pristine nickel (111) substrate, Cl atom (in ClMoO2; bonded to Mo) of reacted MoO2Cl2 (split into ClMoO2 (on Ni) and Cl (on Ni)), areal coverage of 1.20 per square nanometer
functional: r²SCAN+rVV10
remark: other products may be lower
length of the Cl–Mo bond: 2.27 Å
height h above the top non-H atom of the adsorbate-free slab: 3.5 Å

AlN(0001), with OH on three in four of the top Al atoms and H2O on the rest, Cl atom (bonded to Mo; one of 2 alike) of intact adsorbed MoO2Cl2, coverage 1.00 per nm²
functional: r²SCAN+rVV10
remark: the slab has an unscreened polarization field; the surface is metastable, as it has a lower form
length of the Cl–Mo bond: 2.29 Å
height h above the top non-H atom of the adsorbate-free slab: 4.4 Å